compound; case; method; remark; energy difference between polarization states (up minus down) [J m⁻²]
shorted Hf0.5Zr0.5O2-based FeCAP (Pca21 phase, (111) orientation) with Pt(111) electrodes; 6 cation planes thick, ordered alloy, fcc Pt strained to fit the film, abrupt single-domain model, polarization counted from cubic fluorite, with La in place of all the outermost cations and 1/2 O removed for each outermost cation at its top interface; PBEsol with a finer k-mesh on r2SCAN+rVV10 geometries; "not checked against measurements; an electrode reconstructed"; 0.02